First-principles data

Formula & Space group & Theory & Remark & Result \\
\hline
La2InSi2 & P4/mbm & r2SCAN & - & In quadrupolar coupling constant C$_Q$ (absolute value) 182 MHz; frequency of the uppermost In NQR line 30.3 MHz; electric field gradient (EFG) V$_{zz}$ at silicon nuclei -3.68 ×10²¹ V/m²; electric field gradient asymmetry η at the silicon nucleus 0.32 \\
Sc8CoAg2 & C2/m & r2SCAN & - & average net Bader charge per Sc atom 1.21 e; average net Bader charge per Co atom -3.63 e; average net Bader charge per Ag atom -3.01 e \\
C15H10Cl3NO2 & P-1 & r²SCAN+rVV10 & - & electron density-of-states effective mass 8.5 m0; effective conduction band density of states (300 K) 6.3e+20 cm⁻³; ΔE to next CB 0.09 eV; effective mass (holes) 28 m0; valence-band density-of-states effective mass 12 m0; effective valence band density of states (300 K) 1.1e+21 cm⁻³ \\
Sc$_2$GeTe$_4$ & C2/m, no. 12 & r²SCAN+rVV10 & - & elastic tensor component C$_{46}$ 2.1 GPa \\
K$_3$ErTm$_2$Se$_6$ & C2/m, no. 12 & HSE06 & 4f levels left out & theoretical direct gap E$_g$^dir 3.34 eV \\
Sc$_2$Ge & P4/nmm, no. 129 & r2SCAN & - & magnetic moment 0.03 μB per atom \\
AgBiZnO$_4$ & Imma, no. 74 & r2SCAN & - & absorption cross section per particle volume (C$_{abs}$/V) for a small sphere immersed in water, 400 to 700 nm 10 μm²/μm³; absorption cross section per particle volume (C$_{abs}$/V) for a small sphere immersed in water, 700 to 1350 nm 6.0 μm²/μm³ \\
C$_{16}$H$_{15}$ClN$_2$O$_6$ & P$\bar{1}$, no. 2 & r²SCAN+rVV10 & - & electric field gradient (EFG) V$_{zz}$ at chlorine nuclei 37.3 ×10²¹ V/m²; electric field gradient asymmetry η at the chlorine nucleus 0.24; Cl quadrupolar coupling constant C$_Q$ (absolute value) 73.6 MHz; frequency of the uppermost Cl NQR line 37.1 MHz \\